Calculated properties

compound; symmetry; case; functional; remark; result
Sr2Cu3O5; Cmmm; In on the Sr site, substitution level 1/8; HSE06 hybrid DFT; doubtful: the cells may differ in a second way, such as a distortion that only some of them made, so their differences needn't come from the stated change; density of states within about 0.4 eV of the Fermi level 0.170 states/eV per atom
YZnPO; C2/m; -; HSE06 hybrid DFT; -; theoretical band gap 2.06 eV
Ta12SnAu3; Fm-3; -; r2SCAN meta-GGA; -; formation energy -0.06 eV/atom
K2PdF3Br; Amm2; -; GAM; doubtful: it includes the strain energy of another functional's geometry; formation energy -1.95 eV/atom
PdZn5; Amm2; (110) surface, 3.5 Å film; rev-vdW-DF2; doubtful; density of states within about 0.2 eV of the Fermi level 0.370 states/eV per atom
Zr2SnPtSe8; P3m1; neutral Se monovacancy (site 1 of 8), 36-atom simulation cell; MS-PBEl; -; theoretical gap between filled and empty levels 0.000 eV
Ta5Mo2; -; (001) film, approximately 14 Å thick, {310} in cubic notation; r2SCAN meta-GGA; -; density of states within about 0.2 eV of the Fermi level 0.793 states/eV per atom
Sn2SiGe3; I-4m2; (100) surface, 8.4 Å film, hydrogen-capped; MGGAC; -; theoretical smallest direct gap 1.376 eV